Crystal  Theory  Remark  Result
VS₂/monolayer GaSe contact  r2SCAN+rVV10 with HSE06 band edges  this method failed a lab check: a barrier's change between two contacts, against spectra  n-type Schottky barrier height 2.03 eV; p-type Schottky barrier height 0.959 eV
interface between Ta (110) and orthorhombic perovskite-structured NaTaO₃ (001)  r2SCAN+rVV10 with HSE06 band edges  -  n-type Schottky barrier height 0.0711 eV
NiGe on BeTe(110)  r2SCAN with HSE06 band edges  this method failed a lab check: a barrier's change between two contacts on one III–V crystal; this method failed a lab check: a barrier's change between two nitrides or other such compounds on Si or Ge  n-type Schottky barrier height 1.76 eV; p-type Schottky barrier height 0.648 eV
cubic TaC (100) contact on cubic BeSe (100)  r2SCAN+rVV10 with HSE06 band edges  this method failed a lab check: a barrier's change between two metals on one substrate  n-type Schottky barrier height 1.90 eV; p-type Schottky barrier height 1.44 eV
Im-3m Nb(110) on P63mc AlN(11-20), fit 2  r2SCAN+rVV10 with HSE06 band edges  this method failed a lab check: a barrier's change between two metals on one substrate  n-type Schottky barrier height 2.30 eV; p-type Schottky barrier height 3.34 eV
Rh2Si on InGaAs2(110)  r2SCAN with HSE06 band edges  this method failed a lab check: a barrier's change between two contacts on one III–V crystal; this method failed a lab check: a barrier's change between two nitrides or other such compounds on Si or Ge  n-type Schottky barrier height -0.203 eV; p-type Schottky barrier height 0.722 eV
interface between TiN (001) and orthorhombic perovskite-structured NaTaO₃ (001)  r2SCAN+rVV10 with HSE06 band edges  -  n-type Schottky barrier height 0.0884 eV
CsCl-type NdCd (111) contact on hexagonal GaN (101̄0), coincidence cell 2  r2SCAN+rVV10 with HSE06 band edges  this method failed a lab check: a barrier's change between two metals on one substrate; 4f levels left out  n-type Schottky barrier height 0.957 eV; p-type Schottky barrier height 2.24 eV